First-principles data

Calculations on interstitial O near the interface of SiO2 on 4H-SiC(11-20) (0.8 Å into the amorphous SiO2 from interface 1, bonded to 2 Si at charge 0, bonded to 2 Si at charge -2) with HSE06 hybrid DFT (remark: one site in one model; a metastable level; its rebonding leaves an atom further out short of a bond; the defect moves or rebonds away from this site; its depth differs with its charge; this method missed its lab check) yield an ε(0/-1) − E_VBM, 4H-SiC of 2.28 eV, a 0/-1 charge-transition level with respect to the 4H-SiC CBM, positive below it of 0.85 eV, a (0/-1) charge transition level above the a-SiO2 VBM of 4.67 eV and an Ec − E(0/-1), amorphous SiO2 of 2.80 eV.